DFT results

- magnesium germanium diphosphide (MgGeP2) (space group I-42d), Li-on-Mg substitution: r²SCAN, against HSE06's band edges defect's acceptor level, above the valence-band top 0.24 eV, defect's deepest level, from the nearer band edge 0.24 eV, peak energy of the acceptor's emission 1.67 eV, defect's classical barrier to capture 3.35 eV